compound, symmetry, system, theory, remark, defect formation energy with EF halfway between the VBM and CBM [eV]
TiSn3O8, Immm, "Sn on Ti's site, in the growth that favours it most", r²SCAN with HSE06 band edges, "Its formation energy is below zero at every Fermi level, so either the crystal takes up this defect in bulk, or a competing phase that would limit it isn't listed", -0.29